First-principles data

Compound, System, Theory, Remark, Reverse barrier [eV]
bare Si(100) with asymmetric dimers in a p(2×2) arrangement, "reaction Hf(NEtMe)4 → Hf(NEtMe)3* + NEtMe* (dissociative adsorption), 1.18 nm² cell", rev-vdW-DF2//r2SCAN+rVV10, r2SCAN+rVV10 missed its lab check on barriers; a higher saddle may lie on the way; a lower path may exist; crowded by its periodic images; other bonds change too; the saddle may be that of another motion, 1.26